First-principles data

Q: What does r2SCAN on HSE06 geometries give for a defect pair of an Al atom occupying an In lattice site and an Al atom occupying an In lattice site in cubic In2O3 (charge +1, spin 1/2, on the In site with 6 O at a mean 2.18 Å and the In site with 6 O at a mean 2.19 Å, about C1 symmetry, nucleus: In with 6 O at 2.11 to 2.32 Å, 2.32 Å from the atom with the most spin)?
A: The indium-115 quadrupole coupling constant eQV_zz/h is -151 MHz and the net spin within the atom's Voronoi cell is -0.007 electrons.

Q: What does DD-PBE0 on HSE06 geometries give for N on O's site next to a vacancy of In in InGaZnO4 [P2/m] (Ga and Zn ordered in rows, charge -1, spin 1/2, on the In site with 6 O at a mean 2.19 Å and the O site with 1 Ga and 3 In at a mean 2.15 Å, about C1 symmetry, nucleus: In with 6 O at 2.08 to 2.31 Å, 3.11 Å from the atom with the most spin) (remark: this charge is never the stable one)?
A: The indium-115 quadrupole coupling constant eQV_zz/h is 181 MHz and the net spin within the atom's Voronoi cell is 0.002 electrons.